Simulation summary

ordered NbAs0.5P0.5 (Imm2, no. 44), (010) surface, 5.1 Å film
functional: DFT (PBE)
average DOS within approximately ±0.2 eV of the Fermi level: 0.934 states/eV per atom

Na (Im-3m)
functional: DFT (r2SCAN)
polycrystalline Poisson's ratio ν (Hill average): 0.334
lab value: Poisson's ratio 0.32 (polycrystal)

B20 MnSi (P213), (001) surface, 9.0 Å film
functional: DFT (PBE)
magnetization M: 0.78 μB per atom

MoNi (P4/nmm, no. 129), (110) surface, 11.1 Å film
functional: PET-OMat-S (machine-learned potential)
surface energy γ: 2.22 J m⁻²

Zr2Ir (I4/mcm), (101) surface, 10.6 Å film
functional: DFT (PBEsol)
average DOS within approximately ±0.2 eV of the Fermi level: 1.163 states/eV per atom

Hf4CN3 (R-3m, no. 166), (11-20) surface, 8.0 Å film
functional: DFT (PBEsol)
surface energy γ: 3.28 J m⁻²

Mo3CoB3 (Cmcm, no. 63), palladium incorporated on the cobalt sublattice, 1 in 6
functional: DFT (PBEsol)
average DOS within approximately ±0.4 eV of the Fermi level: 0.455 states/eV per atom

GaAlN2 (Pmc21), neutral N vacancy (site 2 of 2), 32-atom cell
functional: DFT (PBE)
remark: doubtful: the moment doesn't fit the electron count, so bands are partly filled on this k-mesh
net magnetic moment of the simulation cell (spin only): 0.851 μ_B
largest atomic spin magnetic moment: 0.128 μ_B